DFT results

optB88-vdW on rev-vdW-DF2 geometries run on bare Cu(111) substrate, ordered monolayer of the sulfonic acid C12H26O3S (R-SO3H → RSO3* + ½ H2, R = dodecyl), molecular coverage 3.64 nm⁻², 1 per periodic cell (remark: this kind of calculation missed its lab check; such changes were mostly too negative; noisy by about 0.05 eV) finished: change in work function on coating = -0.26 eV
BEEF-vdW on rev-vdW-DF2 geometries run on bare Rh(111), ordered monolayer of the phosphonic acid C12H27O3P (R-PO(OH)2 → RPO3H* + ½ H2, R = dodecyl), 4.02 molecules per nm², 1 per cell (remark: this kind of calculation missed its lab check; such changes were mostly too negative) finished: change in work function on coating = -1.68 eV